Calculated properties

According to TASK on r2SCAN+rVV10 geometries, a wurtzite AlN(0001) capacitor with Ru(0001) electrodes under short-circuit boundary conditions (8 cation planes thick, hcp Ru strained to fit the film, abrupt single-domain model, with 1 N added for each outermost cation at its top interface, polarized toward the top interface) (remark: the same calculation in HSE06 missed its lab check) has a conduction-band offset from the electrode Fermi level (P away from the interface) of 3.99 eV, an electron injection barrier at the electrode to which the polarization points of 4.13 eV, a Schottky barrier for holes ΦBp (P away from the contact) of 2.02 eV and a hole Schottky barrier height with polarization pointing toward the interface of 1.88 eV. According to spin-polarized r2SCAN+rVV10 on geometries relaxed without spin, the short-circuited RuO2(100)/Pca2_1-Hf0.5Zr0.5O2(001)/RuO2(100) heterostructure with each electrode terminated by its O plane (8 cation planes thick, ordered alloy, rutile RuO2 strained to fit the film, abrupt single-domain model, polarization counted from cubic fluorite, with 1/2 O added and 1/2 H added for each outermost cation at its top interface, polarized toward the top interface) (remark: the same calculation in HSE06 missed its lab check; sensitive to spin) has a conduction-band offset from the electrode Fermi level (P away from the interface) of 3.78 eV, an electron injection barrier at the electrode to which the polarization points of 3.86 eV, a Schottky barrier for holes ΦBp (P away from the contact) of 0.88 eV and a hole Schottky barrier height with polarization pointing toward the interface of 0.80 eV. At the RPBE on r2SCAN+rVV10 geometries level, FE PbTiO3 (tetragonal, P4mm, (001) orientation) between the Ni-terminated faces of two NiAl(001) electrodes shorted together (16-cation-plane film, TiO2-terminated at the bottom and PbO-terminated at the top, NiAl (CsCl type) strained to the film in-plane lattice, sharp interfaces, single domain, polarization down, away from the top electrode) (remark: the same calculation in HSE06 missed its lab check; carriers spilled into the film in r2SCAN+rVV10, so barriers and fields reflect a pinned band edge, not the interface) shows a conduction-band offset from the electrode Fermi level (P away from the interface) of 0.80 eV, an electron injection barrier at the electrode to which the polarization points of -0.44 eV, a Schottky barrier for holes ΦBp (P away from the contact) of 0.90 eV and a hole Schottky barrier height with polarization pointing toward the interface of 2.14 eV. According to HSE06 band edges on the r2SCAN+rVV10 line-up, a shorted capacitor of polar (Pca21) HfO2 (111) between Re(0001) electrodes (6 cation planes thick, hcp Re strained to fit the film, abrupt single-domain model, polarization counted from cubic fluorite) (remark: this method missed its lab check) has a conduction-band offset from the electrode Fermi level (P away from the interface) of 2.34 eV, an electron injection barrier at the electrode to which the polarization points of 2.54 eV, a Schottky barrier for holes ΦBp (P away from the contact) of 3.77 eV and a hole Schottky barrier height with polarization pointing toward the interface of 3.57 eV. According to r2SCAN+rVV10, t-ZrO2(100) (space group P42/nmc) between Ta-terminated TaN(111) electrodes in short circuit (8 cation monolayers, lattice of the polar phase, pc indices, fourfold axis in the plane, pointing along the polar phase's long axis, NaCl-structure TaN pseudomorphically strained to the film, abrupt interfaces, one domain) (remark: the same calculation in HSE06 missed its lab check; an electrode reconstructed) has an electron injection barrier (average of top and bottom contacts) of 0.52 eV and an average p-type Schottky barrier height of the two interfaces of 4.12 eV. At the LDA on r2SCAN+rVV10 geometries level, a shorted MIM capacitor with a wurtzite Al0.86B0.14N(0001) dielectric and Rh(111) electrodes (8 cation layers, ordered zigzag chains of the minority cation, mismatch taken up by straining the fcc Rh, abrupt interfaces, no domain walls) (remark: the same calculation in HSE06 missed its lab check) shows a conduction-band offset from the electrode Fermi level (P away from the interface) of 3.29 eV, an electron injection barrier at the electrode to which the polarization points of 2.47 eV, a Schottky barrier for holes ΦBp (P away from the contact) of 1.18 eV and a hole Schottky barrier height with polarization pointing toward the interface of 2.00 eV. At the PBEsol with a finer k-mesh on r2SCAN+rVV10 geometries level, a shorted capacitor of wurtzite Al0.67Sc0.33N (0001) on Pt(111) and under Nb-ended NbN(111) (8 cation planes thick, ordered alloy with zigzag chains of the rarer cation, fcc Pt and rock-salt NbN strained to fit the film, abrupt single-domain model, polarized away from the top interface) (remark: the same calculation in HSE06 missed its lab check; the top electrode is strained by up to 5.0%) shows a conduction-band offset from the electrode Fermi level (P away from the interface) of 1.00 eV, an electron injection barrier at the electrode to which the polarization points of 1.91 eV, a Schottky barrier for holes ΦBp (P away from the contact) of 1.87 eV and a hole Schottky barrier height with polarization pointing toward the interface of 0.97 eV. At the TASK on r2SCAN+rVV10 geometries level, a shorted MIM capacitor with a wurtzite Al0.67Sc0.33N(0001) dielectric and Mo(110) electrodes (8 cation planes thick, ordered alloy with zigzag chains of the rarer cation, bcc Mo strained to fit the film, abrupt single-domain model, with Ru in place of the metal of the electrode's first plane at its top interface, polarized toward the top interface) (remark: the same calculation in HSE06 missed its lab check; an electrode reconstructed) shows a conduction-band offset from the electrode Fermi level (P away from the interface) of 1.39 eV, an electron injection barrier at the electrode to which the polarization points of 1.67 eV, a Schottky barrier for holes ΦBp (P away from the contact) of 2.60 eV and a hole Schottky barrier height with polarization pointing toward the interface of 2.31 eV. At the r2SCAN+rVV10 level, the short-circuited TaN(111)/Pca2_1-Hf0.5Zr0.5O2(001)/TaN(111) heterostructure with each electrode terminated by its Ta plane (8 cation planes thick, ordered alloy, rock-salt TaN strained to fit the film, abrupt single-domain model, polarization counted from cubic fluorite, with 1/2 O added and 1/2 H added for each outermost cation at its top interface, polarized toward the top interface) (remark: the same calculation in HSE06 missed its lab check; an electrode reconstructed) shows a conduction-band offset from the electrode Fermi level (P away from the interface) of 0.99 eV, an electron injection barrier at the electrode to which the polarization points of 1.32 eV, a Schottky barrier for holes ΦBp (P away from the contact) of 3.61 eV and a hole Schottky barrier height with polarization pointing toward the interface of 3.29 eV. At the spin-polarized r2SCAN+rVV10 on geometries relaxed without spin level, a shorted capacitor of tetragonal (P4mm) KNbO3 (001) between Ag(001) electrodes (17 cation planes thick, ending in NbO2, fcc Ag strained to fit the film, started as one domain, polarity named as it started) (remark: the same calculation in HSE06 missed its lab check; the film split into two opposed domains, so its polarization and field are only means; sensitive to the k-mesh; carriers spilled into the film in r2SCAN+rVV10, so barriers and fields reflect a pinned band edge, not the interface; rough, as the potential in the film isn't linear) shows a conduction-band offset from the electrode Fermi level (P away from the interface) of -0.48 eV, an electron injection barrier at the electrode to which the polarization points of -0.41 eV, a Schottky barrier for holes ΦBp (P away from the contact) of 2.42 eV and a hole Schottky barrier height with polarization pointing toward the interface of 2.36 eV. At the PBEsol on r2SCAN+rVV10 geometries level, a shorted MIM capacitor with a wurtzite AlN(0001) dielectric and Pt(111) electrodes (8 cation planes thick, fcc Pt strained to fit the film, abrupt single-domain model, with 1 N added for each outermost cation at its top interface, polarized toward the top interface) (remark: the same calculation in HSE06 missed its lab check; an electrode reconstructed) shows a conduction-band offset from the electrode Fermi level (P away from the interface) of 2.93 eV, an electron injection barrier at the electrode to which the polarization points of 1.87 eV, a Schottky barrier for holes ΦBp (P away from the contact) of 1.26 eV and a hole Schottky barrier height with polarization pointing toward the interface of 2.32 eV. According to LDA on r2SCAN+rVV10 geometries, ferroelectric orthorhombic (Pca2_1) Hf0.5Zr0.5O2(111) sandwiched between short-circuited Ir(111) electrodes (10-cation-plane slab with ordered cations, fcc Ir epitaxially strained to the slab, atomically abrupt contacts, no domain walls, zero of polarization at cubic fluorite) (remark: the same calculation in HSE06 missed its lab check) has a conduction-band offset from the electrode Fermi level (P away from the interface) of 1.80 eV, an electron injection barrier at the electrode to which the polarization points of 1.92 eV, a Schottky barrier for holes ΦBp (P away from the contact) of 2.17 eV and a hole Schottky barrier height with polarization pointing toward the interface of 2.04 eV. At the RPBE on r2SCAN+rVV10 geometries level, a metal–ferroelectric–metal stack (P4mm PbZr0.5Ti0.5O3 (001) film, TiC (001) electrodes, short-circuited) (16 cation planes thick, ending in (Zr,Ti)O2 below and PbO above, ordered alloy, rock-salt TiC strained to fit the film, abrupt single-domain model, polarized away from the top interface) (remark: the same calculation in HSE06 missed its lab check; the electrode is strained by up to 7.7%; carriers spilled into the film in r2SCAN+rVV10, so barriers and fields reflect a pinned band edge, not the interface) shows a conduction-band offset from the electrode Fermi level (P away from the interface) of 1.37 eV, an electron injection barrier at the electrode to which the polarization points of -0.11 eV, a Schottky barrier for holes ΦBp (P away from the contact) of 1.15 eV and a hole Schottky barrier height with polarization pointing toward the interface of 2.62 eV. At the spin-polarized r2SCAN+rVV10 on geometries relaxed without spin level, the short-circuited TiN(111)/Pca2_1-Hf0.5Zr0.5O2(001)/TiN(111) heterostructure with each electrode terminated by its Ti plane (8 cation planes thick, ordered alloy, rock-salt TiN strained to fit the film, abrupt single-domain model, polarization counted from cubic fluorite, with Hf in place of all the outermost cations at its top interface, polarized toward the top interface) (remark: the same calculation in HSE06 missed its lab check) shows a conduction-band offset from the electrode Fermi level (P away from the interface) of 0.89 eV, an electron injection barrier at the electrode to which the polarization points of 1.00 eV, a Schottky barrier for holes ΦBp (P away from the contact) of 3.74 eV and a hole Schottky barrier height with polarization pointing toward the interface of 3.63 eV. At the PBEsol on r2SCAN+rVV10 geometries level, a wurtzite Zn0.67Mg0.33O(0001) capacitor with Zr(0001) electrodes under short-circuit boundary conditions (8-cation-layer film, minority cations ordered in zigzag chains, hcp-Zr electrodes strained to the film lattice, monodomain) (remark: the same calculation in HSE06 missed its lab check; an interface reacted; carriers spilled into the film in r2SCAN+rVV10, so barriers and fields reflect a pinned band edge, not the interface) shows a conduction-band offset from the electrode Fermi level (P away from the interface) of -0.90 eV, an electron injection barrier at the electrode to which the polarization points of -0.20 eV, a Schottky barrier for holes ΦBp (P away from the contact) of 2.51 eV and a hole Schottky barrier height with polarization pointing toward the interface of 1.81 eV. At the r2SCAN+rVV10 level, the short-circuited Mo(110)/Pca2_1-Hf0.5Zr0.5O2(001)/Mo(110) heterostructure (8 cation planes thick, ordered alloy, bcc Mo strained to fit the film, single domain, polarization counted from cubic fluorite, with Si in place of all the outermost cations at its top interface, polarized away from the top interface) (remark: the same calculation in HSE06 missed its lab check) shows a conduction-band offset from the electrode Fermi level (P away from the interface) of 1.67 eV.